Calculated properties

Compound & Space group & System & Theory & Remark & Quadrupole coupling eQVzz/h of ²⁷Al [MHz] & Net spin on the atom (in its Voronoi cell) [electrons] \\
\hline
α-alumina & - & vacancy-C pair (V_{O}–C_{Al}), charge 0, spin 1/2, about C1 symmetry, nucleus: Al with 6 O at 1.81 to 2.03 Å, 2.4 Å from the atom with the most spin & DD-PBE0 on HSE06 geometries & this charge is never the stable one & -3.57 & 0.004 \\
wurtzite AlN & P63mc & Si on N's site, charge +2, spin 3/2, about C3v symmetry, nucleus: Al with 4 N at 1.86 to 1.90 Å, 4.9 Å from the atom with the most spin, mean of 6 alike & DD-PBE0 on HSE06 geometries & - & -3.65 & 0.006 \\